DFT results

GaPd₂Sc₂ (No. 15)
functional: r2SCAN meta-GGA
elastic tensor component C11: 170 GPa
elastic tensor component C12: 102 GPa
elastic tensor component C13: 78.7 GPa
elastic tensor component C22: 122 GPa
elastic tensor component C23: 111 GPa
elastic tensor component C33: 156 GPa

CuI (P-3m1)
functional: r2SCAN+rVV10
elastic tensor component C11: 61.5 GPa
elastic tensor component C12: 26.6 GPa
elastic tensor component C13: 8.3 GPa
elastic tensor component C33: 34.2 GPa
elastic tensor component C44: 6.4 GPa
elastic tensor component C14: 0.1 GPa

CsTe₅TiU (No. 51)
functional: r2SCAN+rVV10
elastic tensor component C11: 85.6 GPa
elastic tensor component C12: 10.3 GPa
elastic tensor component C13: 16.1 GPa
elastic tensor component C22: 33.1 GPa
elastic tensor component C23: 13.5 GPa
elastic tensor component C33: 50.5 GPa

BiIn₉Sn₂ (No. 123)
functional: r2SCAN meta-GGA
elastic tensor component C11: 41.2 GPa
elastic tensor component C12: 43.4 GPa
elastic tensor component C13: 43.7 GPa
elastic tensor component C33: 37.4 GPa
elastic tensor component C44: 7.8 GPa
elastic tensor component C66: 8.4 GPa

Ba3Sr3Sb2P4 (P-62m)
functional: r2SCAN+rVV10
elastic tensor component C11: 66.5 GPa
elastic tensor component C12: 30.0 GPa
elastic tensor component C13: 25.6 GPa
elastic tensor component C33: 71.8 GPa
elastic tensor component C44: 24.5 GPa

Ca2LaNi4Al2 (C2/m)
functional: r2SCAN meta-GGA
elastic tensor component C44: 41.1 GPa
elastic tensor component C55: 20.5 GPa
elastic tensor component C66: 23.9 GPa
elastic tensor component C15: -4.1 GPa
elastic tensor component C25: -7.5 GPa
elastic tensor component C35: 5.1 GPa

CGe₂La₂Mo₂ (No. 12)
functional: r2SCAN meta-GGA
elastic tensor component C44: 85.0 GPa
elastic tensor component C55: 47.0 GPa
elastic tensor component C66: 60.6 GPa
elastic tensor component C15: 10.1 GPa
elastic tensor component C25: -7.5 GPa
elastic tensor component C35: -25.6 GPa

BaLaNiS₃ (No. 63)
functional: r2SCAN+rVV10
elastic tensor component C44: 6.6 GPa
elastic tensor component C55: 34.8 GPa
elastic tensor component C66: 41.5 GPa